DFT results

At the r2SCAN+rVV10 level, a B-on-Si substitution in Cu2 S3 Si1 (Cmc2₁, orthorhombic) (sublattice concentration 1/6) shows a calculated max. energy gap near E_F of 1.558 eV and a calculated energy separation between the highest filled and lowest empty states of 0.000 eV. Experiment gives undoped Cu2 S3 Si1 (phase not stated) a band gap of 2.56 eV.

According to SOGGA, the (110) surface of Co2CuAl3 (P4/mmm) (6.0 Å film) has a near-Fermi-level density of states (DOS, window half-width ≈ 0.2 eV) of 0.576 states/eV per atom and a degree of spin polarisation around E_F of -13.15 %.

At the HSE06 hybrid DFT level, a Ga-on-Cd substitution (next to 1 Se and 3 Te) in ordered Cd₀.₇₅Zn₀.₂₅Se₀.₂₅Te₀.₇₅ (Pmm2, orthorhombic) (sublattice concentration 1/12) (remark: doubtful: it includes the strain energy of another functional's geometry) shows a substitution energy E_sub of 1.32 eV.

At the DFT (PBEsol) level, a (110) film of Cu1 La3 O6 (roughly 10 angstroms thick, using the ordered phase's crystallographic axes, outermost oxygen atoms replaced by selenium) shows a mean distance to the closest neighbouring atom of 2.106 Å, a height difference Δz between the highest and lowest atoms of 10.06 Å and a shortest interatomic distance between a substituted site and the remainder of the film of 2.308 Å.

At the r2SCAN meta-GGA level, the (101̄0) face of Hf2 N1 (P3̄m1, trigonal) (film 11.1 angstroms in thickness) shows a WF of 3.69 eV.

According to r2SCAN meta-GGA, a (001) film of Ca1 Co4 Sn6 (roughly 9 angstroms thick, using the ordered phase's crystallographic axes, outermost tin atoms replaced by germanium) has a VBM depth below vacuum of 4.87 eV.

According to r2SCAN meta-GGA, neutral Rh on the Sb site in La1 Ni1 Rh1 Sb1 Sn1 (P4/nmm, tetragonal) (calculated in a cell of 30 atoms) has an average outward relaxation of the first-neighbor shell around the defect of -0.077 Å and a largest displacement of a host atom of 0.190 Å.

According to MS1, C5 Ge1 Si6 (C222, orthorhombic) has a calculated max. energy gap near E_F of 0.487 eV and a calculated energy separation between the highest filled and lowest empty states of 0.487 eV.

According to DFT (PBEsol), Hf2CoAu (P21/m) (remark: without LO-TO splitting) has an ω_max(Γ) of 198 cm^-1.

According to mBEEF, an As-on-P substitution in olivine-type CoPO₄ (doped with 25% arsenic) (remark: not the ground state) has a net spin magnetization integrated over the cell of 16 μ_B and a largest on-site spin moment of 3.059 μ_B.

According to DFT (PBEsol), Ag5 Cu1 (Cm, monoclinic) (remark: without LO-TO splitting) has an ω_max(Γ) of 192 cm^-1.

At the rev-vdW-DF2 level, Al5 Nb1 (C2/c, monoclinic) (remark: doubtful: the average over energy may be far from the value at the Fermi level itself, and can even change the other way) shows a near-Fermi-level density of states (DOS, window half-width ≈ 0.4 eV) of 0.321 states/eV per atom.

According to DFT (PBEsol), the (101̄0) face of La1 Pd1 Pt2 Si2 (P3̄m1, trigonal) (film 10.9 angstroms in thickness) has a near-Fermi-level density of states (DOS, window half-width ≈ 0.2 eV) of 0.476 states/eV per atom.

According to HSE06 hybrid DFT, a neutral Ti-on-W antisite in TiWP2 (P-3m1) (36-atom cell, from the pure elements) (remark: doubtful: it includes the strain energy of another functional's geometry) has a defect formation enthalpy ΔH_f of -1.62 eV.

According to LC-ωPBE, Fr2 Mg1 S2 (Ibam, orthorhombic) has a calculated E_g of 7.99 eV.

At the r2SCAN meta-GGA level, a neutral vacant Sr site in B1 Ge2 Ru2 Sr1 (P4/mmm, tetragonal) (calculated in a cell of 24 atoms) shows a near-Fermi-level density of states (DOS, window half-width ≈ 0.4 eV) of 0.209 states/eV per atom.

At the HSE06+D3(BJ) level, a neutral vacant Zr site (next to 3 Se and 3 Te) in Hf1 Se3 Te3 Zr2 (P3m1, trigonal) (36-atom simulation cell, with respect to the elemental phases) (remark: doubtful: it includes the strain energy of another functional's geometry) shows a defect formation enthalpy ΔH_f of 5.67 eV.

At the BEEF-vdW level, the (101̄0) face of Ge2 Ni3 Si1 Ti3 (P6̄2m, hexagonal) (film 16.0 angstroms in thickness) (remark: doubtful: it includes the strain energy of another functional's geometry) shows a surface formation energy of 2.20 J/m2.

At the TM level, Ag7 Al1 (Fm3̄m, cubic) (remark: doubtful) shows a near-Fermi-level density of states (DOS, window half-width ≈ 0.4 eV) of 0.252 states/eV per atom.

At the HSE06 hybrid DFT level, ordered Cs₀.₅Li₀.₅Cl (P4/nmm, tetragonal) shows a calculated max. energy gap near E_F of 6.503 eV and a calculated energy separation between the highest filled and lowest empty states of 6.503 eV.

According to LDA+U, a Mo-on-Ge substitution in post-perovskite MgGeO₃ (sublattice concentration 1/6) has a net spin magnetization integrated over the cell of 2.001 μ_B.

According to MVS, a Ni-on-Al substitution in Al1 C3 Ti4 (P6₃/mmc, hexagonal) (doped with 25% nickel) has a near-Fermi-level density of states (DOS, window half-width ≈ 0.4 eV) of 0.289 states/eV per atom.

According to r2SCAN meta-GGA, the (112̄0) face of Ba2 Cu1 Li1 P2 (P6̄m2, hexagonal) (film 4.3 angstroms in thickness) has a CBM depth below vacuum of 1.41 eV.

At the r2SCAN meta-GGA level, the (100) face of Al1 Au1 Ta1 (P4/nmm, tetragonal) (film 8.5 angstroms in thickness) shows a WF of 4.05 eV.